r2SCAN+SOC run on SnTaNbO6 (P-31c, No. 163) finished: valence spin splitting = 0.00 meV, valence spin splitting coefficient α = 0.00 eV Å, conduction spin splitting = 0.00 meV, conduction spin splitting coefficient α = 0.00 eV Å
r2SCAN+SOC run on NaSbCl2F4 (P4_2/m, No. 84) finished: valence spin splitting = 0.00 meV, valence spin splitting coefficient α = 0.00 eV Å, conduction spin splitting = 0.00 meV, conduction spin splitting coefficient α = 0.00 eV Å